amorphous In-Ga oxide (In:Ga = 1:2), O atom (bonded to 1 In and 2 Ga; 2.38 Å from the defect) at interstitial H (charge -1; as H on metal; nearest metals Ga at 1.5 Å, Ga at 2.8 Å, Ga at 3.0 Å, Ga at 3.3 Å and In at 3.4 Å); LAK on r2SCAN geometries (remark: such values missed their lab check; a learned potential made the glass; usually not the lowest form at this charge); quadrupole coupling C_Q of ¹⁷O 5.07 MHz
amorphous In-Ga-Zn oxide (In:Ga:Zn = 5:1:3), O atom (bonded to 4 In; 3.47 Å from the defect) at an O vacancy with one H 2.5 Å away (charge -1; as H on metal; the missing O was bonded to 3 In and 1 Zn; the metals nearest to the vacant site are In at 1.6 Å, In at 1.8 Å, Zn at 2.7 Å, In at 2.7 Å and In at 3.3 Å); LAK on r2SCAN geometries (remark: such values missed their lab check; a learned potential made the glass; metals trap two of the electrons, and in HSE06 such forms are almost never as stable as charge +1); quadrupole coupling C_Q of ¹⁷O 3.54 MHz
a-In–Ga–Zn–O with cation ratio In:Ga:Zn = 2:3:1, O atom (bonded to 1 In and 2 Ga; 2.63 Å from the defect) at interstitial H (charge -1; as a hydroxyl; nearest metals Ga at 2.3 Å, Ga at 2.3 Å, Ga at 2.7 Å, In at 2.8 Å and In at 2.9 Å); HSE06 on r2SCAN geometries (remark: such values missed their lab check; a learned potential made the glass; metals trap two of the electrons, and in HSE06 such forms are almost never as stable as charge +1); quadrupole coupling C_Q of ¹⁷O 5.86 MHz
amorphous gallium-zinc oxide (1:1 Ga:Zn), O atom (bonded to 3 Ga and 1 Zn; to 2 Ga and 1 Zn without the defect; 2.54 Å from the defect) at an O vacancy with one H 2.8 Å away (charge -1; as H on metal; the missing O was bonded to 2 Ga and 1 Zn; the metals nearest to the vacant site are Ga at 1.5 Å, Zn at 1.9 Å, Ga at 2.1 Å, Zn at 3.3 Å and Ga at 3.4 Å); HSE06 on r2SCAN geometries (remark: such values missed their lab check; a learned potential made the glass; metals trap two of the electrons; the sign means little, as η is near 1); quadrupole coupling C_Q of ¹⁷O 3.77 MHz
amorphous gallium-zinc oxide (2:1 Ga:Zn), O atom (bonded to 2 Ga and 1 Zn; 3.92 Å from the defect) at interstitial H (charge -1; as a hydroxyl; nearest metals Ga at 2.4 Å, Ga at 2.4 Å, Ga at 2.7 Å, Zn at 2.8 Å and Ga at 3.1 Å); LAK on r2SCAN geometries (remark: such values missed their lab check; a learned potential made the glass; metals trap two of the electrons; includes a lasting rearrangement of the glass); quadrupole coupling C_Q of ¹⁷O 4.89 MHz
amorphous indium-gallium oxide (3:1 In:Ga), O atom (bonded to 3 In; 2.38 Å from the defect) at interstitial H (charge -1; as H on metal; nearest metals In at 2.0 Å, In at 2.1 Å, In at 2.1 Å, In at 2.4 Å and In at 4.0 Å); LAK on r2SCAN geometries (remark: such values missed their lab check; a learned potential made the glass; usually not the lowest form at this charge); quadrupole coupling C_Q of ¹⁷O 5.68 MHz
amorphous indium-zinc oxide (5:1 In:Zn), O atom (bonded to 3 In and 1 Zn; 3.58 Å from the defect) at interstitial H (charge +1; as a hydroxyl; nearest metals Zn at 2.4 Å, In at 2.6 Å, In at 2.7 Å, In at 2.8 Å and Zn at 2.8 Å); LAK on r2SCAN geometries (remark: such values missed their lab check; a learned potential made the glass); quadrupole coupling C_Q of ¹⁷O 0.90 MHz
non-crystalline In₂O₃, O atom (bonded to 4 In at 2.08 to 2.29 Å) (the lower in coupling of 2 such), defect-free quenched configuration #6; DFT (r2SCAN) (remark: such values missed their lab check; a learned potential made the glass); quadrupole coupling C_Q of ¹⁷O -2.30 MHz; field-gradient asymmetry η 0.78
amorphous In-Ga oxide (In:Ga = 1:1), O atom (bonded to 3 In and 1 Ga; 2.62 Å from the defect) at interstitial H (charge -1; as H on metal; nearest metals Ga at 1.5 Å, In at 2.0 Å, In at 2.8 Å, Ga at 3.1 Å and In at 3.5 Å); DFT (r2SCAN) (remark: such values missed their lab check; a learned potential made the glass; usually not the lowest form at this charge; the sign means little, as η is near 1); quadrupole coupling C_Q of ¹⁷O -3.37 MHz; field-gradient asymmetry η 0.97
amorphous indium-zinc oxide (1:1 In:Zn), O atom (bonded to 3 In and 1 Zn; 3.71 Å from the defect) at interstitial H (charge +1; as a hydroxyl; nearest metals Zn at 2.2 Å, In at 2.6 Å, In at 2.7 Å, In at 2.7 Å and In at 2.9 Å); LAK on r2SCAN geometries (remark: such values missed their lab check; a learned potential made the glass); quadrupole coupling C_Q of ¹⁷O -2.09 MHz
amorphous In-Ga oxide (In:Ga = 2:1), O atom (bonded to 2 In and 1 Ga at 1.87 to 2.10 Å) (the lower in coupling of 2 such), defect-free, quenched sample 6; DFT (r2SCAN) (remark: such values missed their lab check; a learned potential made the glass); quadrupole coupling C_Q of ¹⁷O 4.51 MHz; field-gradient asymmetry η 0.81
amorphous In-Ga-Zn oxide (In:Ga:Zn = 1:2:1), O atom (bonded to 1 In, 1 Ga and 2 Zn; 2.59 Å from the defect) at interstitial H (charge -1; as H on metal; nearest metals Ga at 1.6 Å, Zn at 2.6 Å, Ga at 2.8 Å, Zn at 2.9 Å and In at 3.0 Å); DFT (r2SCAN) (remark: such values missed their lab check; a learned potential made the glass; usually not the lowest form at this charge; includes a lasting rearrangement of the glass; the sign means little, as η is near 1); quadrupole coupling C_Q of ¹⁷O 2.61 MHz; field-gradient asymmetry η 0.92
amorphous InGaZnO4, O atom (bonded to 1 In and 3 Zn; 3.42 Å from the defect) at an O vacancy (charge +2; the missing O was bonded to 4 Zn; nearest metals Zn at 2.3 Å, Zn at 2.4 Å, Zn at 2.4 Å, Zn at 3.3 Å and Zn at 3.4 Å); DFT (r2SCAN) (remark: such values missed their lab check; a learned potential made the glass); quadrupole coupling C_Q of ¹⁷O 3.73 MHz; field-gradient asymmetry η 0.70
a-In–Ga–Zn–O with cation ratio In:Ga:Zn = 3:2:1, O atom (bonded to 1 In and 2 Ga; to 2 In and 2 Ga without the defect; 2.50 Å from the defect) at an O vacancy (charge +2; the missing O was bonded to 3 In; nearest metals In at 2.0 Å, In at 2.3 Å, In at 2.4 Å, Ga at 3.1 Å and Ga at 3.4 Å); HSE06 on r2SCAN geometries (remark: such values missed their lab check; a learned potential made the glass); quadrupole coupling C_Q of ¹⁷O 4.67 MHz
a-In–Ga–Zn–O with cation ratio In:Ga:Zn = 1:1:4, O atom (bonded to 4 Zn; 2.58 Å from the defect) at an O vacancy with one H 3.4 Å away (charge -1; as H on metal; the missing O was bonded to 1 Ga and 2 Zn; the metals nearest to the vacant site are Zn at 1.6 Å, Zn at 1.7 Å, Zn at 2.1 Å, Zn at 2.2 Å and Zn at 3.3 Å); HSE06 on r2SCAN geometries (remark: such values missed their lab check; a learned potential made the glass; it may ionize in a larger cell; metals trap two of the electrons, and in HSE06 such forms are almost never as stable as charge +1; includes a lasting rearrangement of the glass); quadrupole coupling C_Q of ¹⁷O -2.64 MHz
a-In–Ga–Zn–O with cation ratio In:Ga:Zn = 1:4:1, O atom (bonded to 2 Ga and 1 Zn; 2.88 Å from the defect) at an O vacancy with one H 2.5 Å away (charge +1; as H on metal; the missing O was bonded to 3 Ga; the metals nearest to the vacant site are Ga at 1.8 Å, Ga at 2.2 Å, Ga at 2.3 Å, Zn at 2.8 Å and Ga at 3.1 Å); DFT (r2SCAN) (remark: such values missed their lab check; a learned potential made the glass); quadrupole coupling C_Q of ¹⁷O 5.58 MHz; field-gradient asymmetry η 0.18
amorphous indium-zinc oxide (1:5 In:Zn), O atom (bonded to 4 Zn; 3.26 Å from the defect) at an O vacancy holding one H (charge +1; as H on metal; the missing O was bonded to 4 Zn; nearest metals Zn at 1.9 Å, Zn at 2.0 Å, Zn at 2.1 Å, Zn at 3.1 Å and Zn at 3.1 Å); LAK on r2SCAN geometries (remark: such values missed their lab check; a learned potential made the glass); quadrupole coupling C_Q of ¹⁷O -1.30 MHz
amorphous indium-zinc oxide (2:1 In:Zn), O atom (bonded to 2 In and 2 Zn at 1.97 to 2.23 Å), defect-free quenched configuration #5; HSE06 on r2SCAN geometries (remark: such values missed their lab check; a learned potential made the glass); quadrupole coupling C_Q of ¹⁷O -2.14 MHz
non-crystalline Ga₂O₃, O atom (bonded to 3 Ga; 2.86 Å from the defect) at an O vacancy with one H 3.0 Å away (charge -1; as H on metal; the missing O was bonded to 3 Ga; the metals nearest to the vacant site are Ga at 1.5 Å, Ga at 1.8 Å, Ga at 2.3 Å, Ga at 3.2 Å and Ga at 3.5 Å); LAK on r2SCAN geometries (remark: such values missed their lab check; a learned potential made the glass; metals trap two of the electrons); quadrupole coupling C_Q of ¹⁷O 4.77 MHz
amorphous indium-zinc oxide (1:2 In:Zn), O atom (bonded to 2 In and 2 Zn at 2.01 to 2.24 Å), defect-free quenched configuration #3; DFT (r2SCAN) (remark: such values missed their lab check; a learned potential made the glass); quadrupole coupling C_Q of ¹⁷O -1.40 MHz; field-gradient asymmetry η 0.85
amorphous Ga-Zn oxide (Ga:Zn = 1:5), O atom (bonded to 1 Ga and 3 Zn at 1.87 to 2.08 Å), defect-free, quenched sample 6; DFT (r2SCAN) (remark: such values missed their lab check; a learned potential made the glass); quadrupole coupling C_Q of ¹⁷O -2.86 MHz; field-gradient asymmetry η 0.53
amorphous gallium-zinc oxide (5:1 Ga:Zn), O atom (bonded to 3 Ga; 3.23 Å from the defect) at an O vacancy (charge 0; the missing O was bonded to 3 Ga; nearest metals Ga at 1.5 Å, Ga at 1.5 Å, Ga at 2.0 Å, Ga at 3.2 Å and Zn at 3.3 Å); HSE06 on r2SCAN geometries (remark: such values missed their lab check; a learned potential made the glass); quadrupole coupling C_Q of ¹⁷O 5.11 MHz
a-In–Ga–Zn–O with cation ratio In:Ga:Zn = 5:1:6, O atom (bonded to 3 In and 1 Zn; 2.62 Å from the defect) at interstitial H (charge -1; as H on metal; nearest metals Zn at 1.6 Å, Zn at 1.9 Å, In at 2.0 Å, Zn at 2.2 Å and In at 3.4 Å); HSE06 on r2SCAN geometries (remark: such values missed their lab check; a learned potential made the glass; usually not the lowest form at this charge); quadrupole coupling C_Q of ¹⁷O 3.31 MHz
amorphous gallium-zinc oxide (1:2 Ga:Zn), O atom (bonded to 1 Ga and 3 Zn; 2.55 Å from the defect) at an O vacancy (charge 0; the missing O was bonded to 1 Ga and 3 Zn; nearest metals Ga at 1.4 Å, Zn at 1.6 Å, Zn at 2.2 Å, Zn at 2.3 Å and Zn at 3.2 Å); LAK on r2SCAN geometries (remark: such values missed their lab check; a learned potential made the glass); quadrupole coupling C_Q of ¹⁷O 2.89 MHz
a-In–Ga–Zn–O with cation ratio In:Ga:Zn = 2:1:3, O atom (bonded to 2 In, 1 Ga and 1 Zn; 2.83 Å from the defect) at an O vacancy holding one H (charge +1; as H on metal; the missing O was bonded to 3 In; nearest metals In at 2.1 Å, In at 2.2 Å, In at 2.6 Å, Ga at 2.7 Å and Ga at 3.2 Å); LAK on r2SCAN geometries (remark: such values missed their lab check; a learned potential made the glass; the sign means little, as η is near 1); quadrupole coupling C_Q of ¹⁷O 1.47 MHz
a-In–Ga–Zn–O with cation ratio In:Ga:Zn = 1:3:6, O atom (bonded to 2 Ga and 1 Zn; 1.89 Å from the defect) at interstitial H (charge -1; as a hydroxyl; nearest metals Zn at 2.4 Å, Ga at 2.4 Å, Ga at 2.6 Å, Ga at 2.8 Å and Zn at 3.1 Å); DFT (r2SCAN) (remark: such values missed their lab check; a learned potential made the glass; metals trap two of the electrons, and in HSE06 such forms are almost never as stable as charge +1; the sign means little, as η is near 1); quadrupole coupling C_Q of ¹⁷O -3.94 MHz; field-gradient asymmetry η 0.93
amorphous indium-gallium oxide (1:5 In:Ga), O atom (bonded to 2 In and 1 Ga; 3.21 Å from the defect) at an O vacancy holding one H (charge -1; as H on metal; the missing O was bonded to 1 In and 2 Ga; nearest metals In at 1.8 Å, Ga at 2.0 Å, Ga at 2.2 Å, Ga at 3.3 Å and Ga at 3.5 Å); LAK on r2SCAN geometries (remark: such values missed their lab check; a learned potential made the glass; metals trap two of the electrons, and in HSE06 such forms are almost never as stable as charge +1); quadrupole coupling C_Q of ¹⁷O 3.22 MHz
a-In–Ga–Zn–O with cation ratio In:Ga:Zn = 2:1:2, O atom (bonded to 3 In and 1 Zn at 2.03 to 2.40 Å), defect-free quenched configuration #7; HSE06 on r2SCAN geometries (remark: such values missed their lab check; a learned potential made the glass); quadrupole coupling C_Q of ¹⁷O 5.10 MHz
a-In–Ga–Zn–O with cation ratio In:Ga:Zn = 1:1:2, O atom (bonded to 1 In, 1 Ga and 1 Zn at 1.83 to 2.18 Å), defect-free quenched configuration #8; HSE06 on r2SCAN geometries (remark: such values missed their lab check; a learned potential made the glass); quadrupole coupling C_Q of ¹⁷O 3.47 MHz
a-In–Ga–Zn–O with cation ratio In:Ga:Zn = 1:3:2, O atom (of a hydroxyl; neighbours Ga at 1.91 Å (which has 5 O), Zn at 2.07 Å (5 O); H at 0.971 Å; 0.97 Å from the defect) at interstitial H (charge +1; as a hydroxyl; nearest metals Ga at 2.3 Å, Ga at 2.4 Å, Zn at 2.5 Å, Zn at 2.9 Å and Ga at 3.1 Å); HSE06 on r2SCAN geometries (remark: such values missed their lab check; a learned potential made the glass; includes a lasting rearrangement of the glass); quadrupole coupling C_Q of ¹⁷O -6.48 MHz; field-gradient asymmetry η 0.78
amorphous In-Ga-Zn oxide (In:Ga:Zn = 3:1:1), O atom (bonded to 3 In and 1 Zn; 3.72 Å from the defect) at interstitial H (charge +1; as a hydroxyl; nearest metals In at 2.4 Å, Zn at 2.6 Å, In at 2.6 Å, In at 2.9 Å and Ga at 3.0 Å); DFT (r2SCAN) (remark: such values missed their lab check; a learned potential made the glass); quadrupole coupling C_Q of ¹⁷O -1.80 MHz; field-gradient asymmetry η 0.83
a-In–Ga–Zn–O with cation ratio In:Ga:Zn = 10:1:1, O atom (bonded to 4 In at 2.11 to 2.53 Å), defect-free quenched configuration #7; HSE06 on r2SCAN geometries (remark: such values missed their lab check; a learned potential made the glass); quadrupole coupling C_Q of ¹⁷O -1.10 MHz